{"formula": "amorphous InGaZnO4 of low density (4.75 g/cm³)", "case": "O atom (bonded to 1 In, 1 Ga and 2 Zn; 3.78 Å from the defect) at an O vacancy holding one H (charge +1; as H on metal; the missing O was bonded to 2 In, 1 Ga and 1 Zn; nearest metals Zn at 2.1 Å, Ga at 2.2 Å, In at 2.6 Å, In at 2.7 Å and Ga at 3.3 Å)", "xc": "HSE06 on r2SCAN geometries", "remark": "such values missed their lab check; a learned potential made the glass", "quadrupole coupling C_Q of ¹⁷O [MHz]": -2.86}